Simulation summary

| formula | symmetry | system | method | result |
|---|---|---|---|---|
| Cs2VF2Br4 | I4/mmm | - | LDA+U | largest spin moment on one atom 1.026 μB |
| Ca₆HfS₂Se₆ | No. 139 | - | evGW0@r2SCAN | calculated band gap 3.6 eV |
| Nb4AlC3 | P63/mmc | Cd substituting for Nb (3-fold site), 12.5% Cd | HSE12s+SOC | density of states within about 0.4 eV of the Fermi level 0.242 states/eV per atom |
| CrRh₂ | No. 189 | - | MACE-MPA-0 (machine-learned potential) | bulk modulus 246 GPa |
| Ag2SiSeTe2 | Cmc21 | (010) surface, 7.4 Å film | HSE | electron affinity 3.8 eV |
| AsGaRa(11-20) surface | No. 156 | 8.7 Å thick layer | r²SCAN | ionization energy 3.1 eV |
| Cr₈N(100) surface | No. 136 | 16.5 Å thick layer | SevenNet-l3i5 (machine-learned potential) | surface energy 3.1 J/m2 |
| CdO | No. 225 | Lu dopant on a Cd site (Lu_Cd), 6.25% Lu-doped | r2SCAN+rVV10 | density of states within about 0.4 eV of the Fermi level 0.038 states/eV per atom |